Calculated properties

## (100) In5Cl3I2 surface (space group C2/m, no. 12), d_slab = 12.7 Å
DFT-PBEsol results
ionisation energy: 5.00 eV